## monoclinic Co₂PAs₂Cl (space group P2₁, no. 4)
SevenNet-0 (machine-learned potential) results
Hill-averaged shear modulus GH: 47.58 GPa
VRH-averaged elastic modulus E: 121.9 GPa

## LuCo3P2 (space group P6/mmm)
GGA-PBE results
theoretical density: 8.899 g/cc
mean NN distance: 2.374 Å
a: 5.094 Å
c lattice constant: 3.435 Å
average of the 18 shortest interatomic distances from the Lu site: 3.028 Å

## trigonal Nb₂Si₆C₅Ge₃ (space group P3m1, no. 156)
PET-OMAD-S (machine-learned potential) results
remark: doubtful: it includes the strain energy of another functional's geometry
ΔEf: 0.10 eV atom⁻¹

## rhombohedral La₂YAlO₆ (space group R-3, no. 148)
LDA results
elastic modulus C13: 102.5 GPa
elastic modulus C33: 268.1 GPa
elastic modulus C44: 34.15 GPa
polycrystalline Poisson's ratio ν (Hill average): 0.373
speed of sound (longitudinal, polycrystalline): 5.978 km s⁻¹
polycrystalline transverse sound velocity: 2.692 km s⁻¹

## rhombohedral CdPtH₆ (space group R-3, no. 148)
GGA-PBE results
compression modulus: 28 GPa

## L12 CuNi₃
LDA results
largest local spin magnetic moment μ_spin: 0.464 μB

## orthorhombic In₂GaPAs₂ (space group Imm2, no. 44), biaxially strained by +1.5% in the (100) plane, cell otherwise fixed
GGA-PBE results
remark: without LO-TO splitting
highest optical phonon frequency at Γ: 294 1/cm

## monoclinic PtWSe₄ (space group P2/m, no. 10)
rev-vdW-DF2 results
electronic density of states near the Fermi level (within about 0.2 eV): 0.537 states/eV per atom

## monoclinic MgHg₃S₃Se (space group Pm, no. 6)
GGA-PBE results
theoretical density: 6.187 g/cc
mean NN distance: 2.557 Å
a: 6.932 Å
unit-cell parameter b: 4.245 Å
c lattice constant: 7.308 Å
β angle of the conventional unit cell: 90.01 deg

## orthorhombic W₂MoO₉ (space group Cmmm, no. 65), +2% (001) biaxial strain
GGA-PBEsol results
longest O–X distance (X = first-shell neighbor): 1.937 Å
strain along the (001) plane normal: -0.227 %

## rhombohedral MgSnAs₂ (space group R3m, no. 160)
revPBE results
calculated electronic band gap: 0.00 eV

## O3-sodium nickel oxide (space group R-3m, no. 166)
GGA-PBEsol results
magnetization M: 0.25 μB/atom

## monoclinic PbGeSiO₆ (space group P2, no. 3), with the lattice vectors of SnGeSiO₆
optB88-vdW results
remark: doubtful
orientationally averaged effective hole mass (harmonic average): 4.005 m0

## trigonal Mo₂WS₉ (space group P-3m1, no. 164)
r²SCAN results
volume: 25.4 Å³ per atom

## cubic AuMn (space group Pm-3m, no. 221)
GGA-PBEsol results
remark: not the ground state
electronic density of states near the Fermi level (within about 0.2 eV): 0.630 states/eV per atom
⟨vF⟩: 6.031 10⁵ m/s
spin polarization around the Fermi energy: -50.65 %
largest local spin magnetic moment μ_spin: 3.807 μB
experimental value: AuMn (body-centred tetragonal, c/a < 1, P4/mmm): ordered moment 4.2 μB (for Mn)

## HfTiSe4 (space group Cmmm)
PET-MAD-S 1.6 (machine-learned potential) results
ΔEf: -1.27 eV atom⁻¹